Formula & Symmetry & System & Method & Remark & Result \\
\hline
LaCu2Si3 & P6/mmm & - & HSEsol & - & C33 244.5 GPa; C44 50.39 GPa; polycrystalline Poisson's ratio ν (Hill average) 0.301; longitudinal wave velocity of the polycrystalline aggregate 5.551 km s⁻¹; aggregate shear-wave velocity VS 2.959 km s⁻¹; Debye temperature ΘD from the average sound velocity 392.1 K \\
InAl3AsSb3 & No. 160 & - & GW (G0W0 from r2SCAN) & - & calculated VBM–CBM gap 0.57 eV \\
ordered Sc0.5Al0.5N & No. 141 & biaxially strained by -3% in the (110) plane & HSE06 hybrid DFT & - & cell volume per atom 9.5 Å³ per atom \\
AgInSe2 (silver indium selenide) & No. 166 & - & optB88-vdW & - & DOS within ~0.2 eV of EF 0.344 states/eV per atom; mean Fermi speed 4.008 10⁵ m/s \\
Cd2Hg2ZnS5 & No. 160 & - & PET-OMAD-S (machine-learned potential) & without LO-TO splitting & ω_max(Γ) 320 cm^-1 \\
PdO2 (palladium dioxide) & No. 166 & - & LDA+U & - & reciprocal of the direction-averaged inverse hole effective mass 8.612 m₀ \\
Sr3Ti2SnO9 & No. 164 & -3.6% axial strain in the [11-20] direction & r2SCAN meta-GGA & - & cell volume per atom 12.2 Å³ per atom \\
Sr3Bi2Se6 & No. 166 & - & r2SCAN+rVV10 & without LO-TO splitting & ω_max(Γ) 203 cm^-1 \\
ordered Sr0.5Ca1.5Li & No. 99 & - & r2SCAN+SOC & - & cell volume per atom 38.0 Å³ per atom \\
YHfPt4Al2 & No. 187 & - & DFT-LDA & doubtful: it includes the strain energy of another functional's geometry & enthalpy of formation -1.16 eV atom⁻¹ \\
Ir2Mg3 & P-3m1 & - & PET-OMat-S (machine-learned potential) & - & enthalpy of formation -0.16 eV atom⁻¹ \\
Mg2STe & I-42d & at 3 GPa & evGW0@r2SCAN & - & calculated VBM–CBM gap 4.20 eV \\